DFT results

At the PBEsol level, the (100) surface plane of NiAgZn4 (C2/m, monoclinic) (thickness t = 17.2 Å) shows a workfunction of 3.89 eV.
According to HSE06, Fe5Co7 (P3m1, trigonal) has a largest atomic spin magnetic moment of 3.049 Bohr magnetons.
At the r²SCAN+D3(BJ) level, Hf2TiSnTe2S6 (Pm) shows a crystallographic density Dx of 5.491 g/cm^3, an average nearest-neighbor distance ⟨dNN⟩ of 2.549 Å, a unit-cell parameter a of 8.900 Å, a length of lattice vector b of 3.627 Å, a cell parameter along the c axis of 9.101 Å and a cell angle beta (conventional cell) of 91.59 °.
At the PBEsol level, platinum at the boron position in wurtzite BP (1 of 36 replaced) (remark: doubtful) shows an energy of substitution of 3.04 eV.
At the r²SCAN0 level, silicon at the nitrogen position (site 1 of 3) in Ga3AlN3P (Pm, monoclinic) (1 of 12 replaced) shows a net spin magnetisation per cell of 0.998 Bohr magnetons and a largest atomic spin magnetic moment of 0.189 Bohr magnetons.
According to r2SCAN, tungsten at the tin position in L12 Pd3Sn (1 of 8 replaced) has an energy of substitution of 2.39 eV.
According to OFR2, TaGe2 (P3212, trigonal) has a mean density of states in a window of roughly ±0.4 eV centred on EF of 0.316 states/eV per atom.
According to MACE-MPA-0 (machine-learned potential), neutral interstitial zinc in Y4Au3Zn (Pmm2, orthorhombic) (vs. pure elements, 32 atoms/cell) has an E_form of 0.53 eV.
At the HSE06 level, the (110) surface of Mg2Y3In (P4/mmm) (8.0 Å film) shows a calculated band gap Eg of 0.00 eV.
At the r²SCAN+SOC level, ZrAu2Al2 (P4/nmm, tetragonal) (remark: doubtful: it includes the strain energy of another functional's geometry) shows a ΔHf of -0.59 eV per atom.
At the HSE06+BSE level, ordered PbHf0.5Zr0.5O3 (R-3, rhombohedral) shows a power reflection coefficient at 589 nm of 21.04 % and a refractive index at 589 nm of 2.695.
At the r2SCAN level, a neutral vacant tin site (next to 12 Cu and 4 Sn) in ScCu8Sn3 (P3m1, trigonal) (vs. pure elements, 36 atoms/cell) shows an E_form of -0.25 eV.
At the MACE-MPA-0 (machine-learned potential) level, Sn3Ge3Si2C4 (P1) (remark: doubtful: it relaxed to a cell whose proportions differ from the given one's by over 8%) shows an aggregate shear-wave velocity VS of 2.022 km/s and a ΘD (elastic) of 262.2 K.
At the PBEsol+DMFT level, neutral copper in an interstitial position in ScMnF5 (C2/c, monoclinic) (28-atom simulation cell) shows a maximum long-time d-shell magnetic moment in the paramagnetic phase of 4.920 Bohr magnetons and a largest instantaneous d-shell moment m_inst of 4.928 Bohr magnetons.
According to PBEsol, magnesium at the aluminum position (3-fold site) in BaSr4InAl5 (P-6m2, hexagonal) (1 of 20 replaced) has an energy of substitution of 0.49 eV.
At the r2SCAN level, a neutral Zn vacancy (site 2 of 5) in MgZn5O6 (Pm) (24-atom cell) shows a mean outward displacement of first-shell atoms from the defect site of 0.171 Å and a maximum host-atom displacement Δr_max of 0.188 Å.